Calculated properties

| formula | space group | case | functional | remark | result |
|---|---|---|---|---|---|
| Cu₄Ga₈Y | C2/m, monoclinic | neutral interstitial C atom (Cᵢ), 26-atom cell | PBEsol | - | DOS near EF (about ±0.4 eV) 0.274 states/eV per atom |
| Ca₅In₂ | C2/c, monoclinic | - | r2SCAN | - | DOS near EF (about ±0.4 eV) 0.569 states/eV per atom |
| BaGa | P6₃/mmc, hexagonal | neutral Ga-on-Ba antisite defect (Ga_Ba), 24-atom cell | optB88-vdW | doubtful | DOS near EF (about ±0.4 eV) 0.788 states/eV per atom |
| Pt₃V₂ | I4/mmm, tetragonal | - | r2SCAN+SOC | - | DOS near EF (about ±0.4 eV) 0.755 states/eV per atom |
| ScPdAg | I4mm | Pt substituting for Pd, 1 in 9 | r2SCAN | - | DOS near EF (about ±0.4 eV) 0.509 states/eV per atom |
| ordered In₀.₆Ga₀.₄Te | C2/m, monoclinic | Sb substitutional on In (Sb_In) (site 1 of 2), 11.1% Sb | r2SCAN | - | DOS near EF (about ±0.4 eV) 0.397 states/eV per atom |
| δ′-NbN | P63/mmc | Rh substituting for Nb, 1 in 18 | r2SCAN | - | DOS near EF (about ±0.4 eV) 0.208 states/eV per atom |
| Cu₁₀MoV | C2/m, monoclinic | - | vdW-DF-C09 | - | DOS near EF (about ±0.4 eV) 0.788 states/eV per atom; spin polarization near the Fermi level 14.85 %; maximum site-projected spin moment 1.949 μB |